First-principles data

crystal, case, method, remark, average N–Ni ICOHP of added N atoms bonded to 2 Ni and 2 Si [eV], ICOBI N–Ni bond order averaged over added N with 2 Ni and 2 Si neighbors, mean Si–N ICOHP for added N bonded to 2 Ni and 2 Si [eV], average ICOBI bond order of the N–Si bonds of added N bonded to 2 Ni and 2 Si
"(010)-oriented NiSi (Pnma axes, b shortest) with 3.5 nitrogen atoms per square nanometer adsorbed on its previously bare surface", 1.13 nm² cell, r2SCAN+rVV10, "a rebuilt layer, which a real surface needn't reach; from a provisional projection; the starting surface has a lower form", -1.61, 0.22, -8.80, 0.91